DFT results

Ag4SrCS (P-6m2) was studied in r²SCAN, where its volumetric mass density equals 6.327 g cm⁻³, its average nearest-neighbor distance ⟨dNN⟩ equals 2.368 Å, its cell parameter a equals 4.779 Å, its unit-cell parameter c equals 7.474 Å and its average first-shell bond length around the Ag site equals 2.925 Å. Fr3HI2 (P-3m1) was studied in HSE, where its volumetric mass density equals 4.778 g cm⁻³, its average nearest-neighbor distance ⟨dNN⟩ equals 3.711 Å, its cell parameter a equals 5.287 Å, its unit-cell parameter c equals 13.26 Å and its mean distance d_avg of the 6 nearest atoms from the I site equals 3.917 Å. Within HSE06+D3, C26H8Br2F14N2O4 (P-1) (at 2 GPa) is found to have a volumetric mass density of 2.389 g cm⁻³, an average nearest-neighbor distance ⟨dNN⟩ of 1.285 Å, a smallest first-neighbour distance of bromine of 1.876 Å and a longest Br bond length in the first coordination shell of 1.876 Å. ordered HgS0.5Se0.5 (R3m) (R3m order with 12% unlike pairs) was studied in r²SCAN, where its volumetric mass density equals 7.624 g cm⁻³, its average nearest-neighbor distance ⟨dNN⟩ equals 2.614 Å, its cell parameter a equals 4.286 Å and its unit-cell parameter c equals 84.14 Å. ZnCoTe2 (P-4m2) was studied in rVV10, where its volumetric mass density equals 6.033 g cm⁻³, its average nearest-neighbor distance ⟨dNN⟩ equals 2.674 Å, its cell parameter a equals 4.141 Å, its unit-cell parameter c equals 6.091 Å and its mean distance d_avg of the 4 nearest atoms from the Te site equals 2.674 Å. Pb2Zn3STe4 (R3m) was studied in r²SCAN, where its volumetric mass density equals 5.885 g cm⁻³, its average nearest-neighbor distance ⟨dNN⟩ equals 2.671 Å, its cell parameter a equals 4.255 Å, its unit-cell parameter c equals 62.24 Å and its mean distance d_avg of the 4 nearest atoms from the Pb site equals 3.155 Å. Within r²SCAN, Ge2SnSSe2 (P-3m1) is found to have a volumetric mass density of 5.494 g cm⁻³, an average nearest-neighbor distance ⟨dNN⟩ of 2.804 Å, a cell parameter a of 4.005 Å, a unit-cell parameter c of 9.877 Å and a mean distance d_avg of the 6 nearest atoms from the Ge site of 2.779 Å. Pd4Cu3Ga (Cmmm) (Cmmm order with 33% unlike pairs) was studied in GGA-PBEsol, where its volumetric mass density equals 10.78 g cm⁻³ and its average nearest-neighbor distance ⟨dNN⟩ equals 2.569 Å. SnCd4SeTe4 (I4/mmm) was studied in r²SCAN, where its volumetric mass density equals 6.889 g cm⁻³, its average nearest-neighbor distance ⟨dNN⟩ equals 3.001 Å, its cell parameter a equals 4.280 Å, its unit-cell parameter c equals 30.47 Å and its mean distance d_avg of the 6 nearest atoms from the Cd site equals 3.033 Å. RbKHfCl6 (I-4) was studied in r²SCAN, where its volumetric mass density equals 3.282 g cm⁻³, its average nearest-neighbor distance ⟨dNN⟩ equals 2.653 Å, its cell parameter a equals 7.095 Å, its unit-cell parameter c equals 10.37 Å and its mean distance d_avg of the 6 nearest atoms from the Hf site equals 2.454 Å. Within r²SCAN, LaFeC2 (Cc) is found to have a volumetric mass density of 6.526 g cm⁻³, an average nearest-neighbor distance ⟨dNN⟩ of 1.873 Å, a cell parameter a of 5.518 Å, a lattice parameter b of 5.503 Å, a unit-cell parameter c of 7.512 Å and an interaxial angle β in the conventional cell of 102.5 deg. NbWAu8 (P4/m) was studied in r²SCAN, where its volumetric mass density equals 17.85 g cm⁻³, its average nearest-neighbor distance ⟨dNN⟩ equals 2.827 Å, its cell parameter a equals 6.394 Å, its unit-cell parameter c equals 4.215 Å and its mean distance d_avg of the 12 nearest atoms from the Au site equals 2.905 Å. Within GGA-PBEsol, CrRh4CuAl2 (P4/mmm) is found to have a volumetric mass density of 9.279 g cm⁻³, an average nearest-neighbor distance ⟨dNN⟩ of 2.562 Å, a cell parameter a of 4.171 Å, a unit-cell parameter c of 5.977 Å and a mean distance d_avg of the 8 nearest atoms from the Cu site of 2.572 Å. InBiNb2O8 (I-4) was studied in HSE, where its volumetric mass density equals 7.125 g cm⁻³, its average nearest-neighbor distance ⟨dNN⟩ equals 1.942 Å, its cell parameter a equals 5.187 Å, its unit-cell parameter c equals 11.04 Å and its mean distance d_avg of the 4 nearest atoms from the Nb site equals 1.865 Å. Within HSE, Cd3Pb2Se3TeS (Cm) is found to have a volumetric mass density of 5.704 g cm⁻³, an average nearest-neighbor distance ⟨dNN⟩ of 2.669 Å, a cell parameter a of 25.75 Å, a lattice parameter b of 4.338 Å, a unit-cell parameter c of 6.090 Å and an interaxial angle β in the conventional cell of 100.6 deg. HfFeHg4 (F-43m) was studied in GGA-PBEsol, where its volumetric mass density equals 14.25 g cm⁻³, its average nearest-neighbor distance ⟨dNN⟩ equals 2.932 Å, its cell parameter a equals 7.847 Å and its mean distance d_avg of the 6 nearest atoms from the Hg site equals 2.774 Å. YTiCu6 (Pmm2) was studied in r²SCAN, where its volumetric mass density equals 7.495 g cm⁻³, its average nearest-neighbor distance ⟨dNN⟩ equals 2.536 Å, its cell parameter a equals 4.293 Å, its lattice parameter b equals 5.832 Å, its unit-cell parameter c equals 4.584 Å and its mean distance d_avg of the 12 nearest atoms from the Cu site equals 2.736 Å. Within HSE, Ag3TlZrS4 (P-43m) (+0.5% biaxial strain in the (001) plane) is found to have a volumetric mass density of 4.906 g cm⁻³, an average nearest-neighbor distance ⟨dNN⟩ of 2.560 Å, a smallest first-neighbour distance of silver of 2.641 Å, a longest Ag bond length in the first coordination shell of 2.649 Å and a (001) out-of-plane strain of -0.375 %. Within GGA-PBEsol, CoAu5 (Cmmm) (remark: not the ground state) is found to have a volumetric mass density of 17.98 g cm⁻³, an average nearest-neighbor distance ⟨dNN⟩ of 2.793 Å, a cell parameter a of 4.002 Å, a lattice parameter b of 12.07 Å, a unit-cell parameter c of 3.993 Å and a mean distance d_avg of the 12 nearest atoms from the Au site of 2.838 Å. Measurements on MnSi (P213) find a density of 5.9 g/cm³ (288 K) and a = 4.558 Å (B20, powder, 298 K, XRD Rietveld refinement). Within r²SCAN, B20 MnSi (P2_13) is found to have a volumetric mass density of 5.827 g cm⁻³, an average nearest-neighbor distance ⟨dNN⟩ of 2.321 Å, a cell parameter a of 4.557 Å and a mean distance d_avg of the 13 nearest atoms from the Mn site of 2.607 Å. Within r²SCAN, Nb2MoAl7Co (Cm) is found to have a volumetric mass density of 5.296 g cm⁻³, an average nearest-neighbor distance ⟨dNN⟩ of 2.630 Å, a cell parameter a of 9.275 Å, a lattice parameter b of 3.702 Å, a unit-cell parameter c of 9.979 Å and an interaxial angle β in the conventional cell of 104.2 deg. Within r²SCAN, ScNbInC (P-3m1) is found to have a volumetric mass density of 6.450 g cm⁻³, an average nearest-neighbor distance ⟨dNN⟩ of 2.442 Å, a cell parameter a of 3.263 Å, a unit-cell parameter c of 14.78 Å and a mean distance d_avg of the 3 nearest atoms from the Sc site of 2.254 Å. Within r²SCAN, Y3CuO (P4/mbm) is found to have a volumetric mass density of 5.629 g cm⁻³, an average nearest-neighbor distance ⟨dNN⟩ of 2.498 Å, a cell parameter a of 6.519 Å, a unit-cell parameter c of 4.807 Å and a mean distance d_avg of the 2 nearest atoms from the Y site of 2.384 Å. Within GGA-PBEsol, Hg3Be2Te5 (R-3m) is found to have a volumetric mass density of 8.792 g cm⁻³, an average nearest-neighbor distance ⟨dNN⟩ of 2.794 Å, a cell parameter a of 3.954 Å, a unit-cell parameter c of 52.64 Å and a mean distance d_avg of the 6 nearest atoms from the Be site of 2.676 Å. As measured, ZnS (F-43m) has a density of 4.087 g/cm³ (cubic, 298 K) and a = 5.42 Å (zinc blende, 300 K). Within HSE, zinc-blende ZnS (F-43m) is found to have a volumetric mass density of 4.065 g cm⁻³, an average nearest-neighbor distance ⟨dNN⟩ of 2.347 Å, a cell parameter a of 5.420 Å and a shortest interatomic distance involving Zn of 2.347 Å. TaW4TiN6 (P-6m2) was studied in r²SCAN, where its volumetric mass density equals 14.15 g cm⁻³, its average nearest-neighbor distance ⟨dNN⟩ equals 2.177 Å, its cell parameter a equals 2.882 Å, its unit-cell parameter c equals 17.10 Å and its mean distance d_avg of the 6 nearest atoms from the Ti site equals 2.200 Å. Within r²SCAN, ordered InP0.6As0.4 (C2) is found to have a volumetric mass density of 5.065 g cm⁻³, an average nearest-neighbor distance ⟨dNN⟩ of 2.575 Å, a cell parameter a of 13.38 Å, a lattice parameter b of 5.984 Å, a unit-cell parameter c of 9.459 Å and an interaxial angle β in the conventional cell of 135.0 deg. Within r²SCAN, TaPdHg2 (P4/mmm) is found to have a volumetric mass density of 15.43 g cm⁻³, an average nearest-neighbor distance ⟨dNN⟩ of 2.935 Å, a cell parameter a of 4.151 Å, a unit-cell parameter c of 4.302 Å and a mean distance d_avg of the 12 nearest atoms from the Ta site of 2.971 Å. La10Ag8LiZn (I4/mmm) was studied in r²SCAN, where its volumetric mass density equals 6.955 g cm⁻³, its average nearest-neighbor distance ⟨dNN⟩ equals 3.293 Å, its cell parameter a equals 5.396 Å, its unit-cell parameter c equals 38.12 Å and its mean distance d_avg of the 8 nearest atoms from the Li site equals 3.306 Å. Within HSE, ordered Cd0.25Hg0.75S (Pmm2) is found to have a volumetric mass density of 6.740 g cm⁻³ and an average nearest-neighbor distance ⟨dNN⟩ of 2.559 Å. TaMo4Ni (P3m1) was studied in GGA-PBEsol, where its volumetric mass density equals 11.33 g cm⁻³, its average nearest-neighbor distance ⟨dNN⟩ equals 2.683 Å, its cell parameter a equals 2.736 Å, its unit-cell parameter c equals 14.09 Å and its mean distance d_avg of the 12 nearest atoms from the Ta site equals 2.858 Å. Within GGA-PBEsol, Gd2C (R-3m) is found to have a volumetric mass density of 7.974 g cm⁻³, an average nearest-neighbor distance ⟨dNN⟩ of 2.468 Å, a cell parameter a of 3.589 Å, a unit-cell parameter c of 18.29 Å and a mean distance d_avg of the 3 nearest atoms from the Gd site of 2.468 Å.